Simulation summary

formula & space group & system & method & remark & result \\
\hline
Mo & Im-3m & Mn_Mo + H_i defect complex, separated by 1.75 Å, 2 host atoms adjacent to both, 3 Mo around H, 108-site supercell & RPBE on rescaled r2SCAN geometries & not checked against measurements; the functionals find different magnetic states & E_bind (> 0 attractive, < 0 repulsive) 0.264 eV \\
NiSi & Pnma & C-O pair (C off-centre on a vacant Ni site and O off-centre on a vacant Ni site), MnP type structure, 96-site supercell, 2.78 Å apart, on lattice sites 2.65 Å apart, sharing no host neighbours, C beside 4 Si and 1 Ni, O beside 3 Si & PBEsol on rescaled r2SCAN geometries & not checked against measurements; may include binding to the vacancies beside the guests; the interaction reaches far, so further shells and periodic images may matter & E_bind (> 0 attractive, < 0 repulsive) 0.699 eV \\
ruthenium & #194 & interstitial H paired with Cl sitting off-centre in the Ru vacancy, supercell with 96 lattice sites & RPBE on rescaled r2SCAN geometries & not checked against measurements; may include binding to the vacancy beside Cl & binding energy (most stable structure identified, positive for attraction and negative for repulsion) 0.287 eV \\
CuAl2 & I4/mcm & O-S pair (interstitial O and interstitial S), θ phase structure, 96-site supercell, 4.47 Å apart, sharing no host neighbours, O beside 4 Al, S beside 4 Al & PBEsol on rescaled r2SCAN geometries & not checked against measurements; the lone S has another site of nearly the same energy & E_bind (> 0 attractive, < 0 repulsive) -0.110 eV \\